Simulation summary

We ran r2SCAN meta-GGA on cubic PtBiSb (211) (P2_13) and found that its surface energy per unit area is 0.90 J/m2.
When monoclinic MgCl6 (110) (C2/m) is calculated with r²SCAN+rVV10, the surface energy per unit area is 0.24 J/m2.
We ran r2SCAN meta-GGA on the (001) facet of orthorhombic KAgCO3 (potassium silver carbonate) (Ibca) and found that its surface energy per unit area is 0.20 J/m2.
When ordered chalcopyrite zinc tin phosphide (101) is calculated with r2SCAN meta-GGA, the surface energy per unit area is 0.80 J/m2.
We ran r2SCAN meta-GGA on rhombohedral Zr2NiAl3 (02-21) (R-3m) and found that its surface energy per unit area is 1.87 J/m2.
We ran r2SCAN meta-GGA on tetragonal ordered Mg0.4Cd0.6Se (101) (I-4m2) and found that its surface energy per unit area is 0.51 J/m2.
We ran r2SCAN meta-GGA on the (101) surface of Ag16Ga8AlB7Se32 (I-4) and found that its surface energy per unit area is 0.38 J/m2.
We ran r2SCAN meta-GGA on the (02-21) surface of VSi15N32 (R-3) (remark: may be polar) and found that its surface energy per unit area is 2.20 J/m2.
We ran r2SCAN meta-GGA on trigonal Ni2In3 (10-10) (P-3m1) (without spin polarization) and found that its surface energy per unit area is 1.19 J/m2.
We ran r2SCAN meta-GGA on tetragonal CuHg2GaSe4 (103) (I-4) and found that its surface energy per unit area is 0.35 J/m2.
We ran r2SCAN meta-GGA on monoclinic Ta2Ni7 (001) (C2/m) (without spin polarization) and found that its surface energy per unit area is 2.75 J/m2.
When the (211) facet of cubic Ca4Al6O13 (tetracalcium trialuminate) (I-43m) is calculated with r²SCAN+rVV10 (remark: may be polar), the surface energy per unit area is 1.89 J/m2.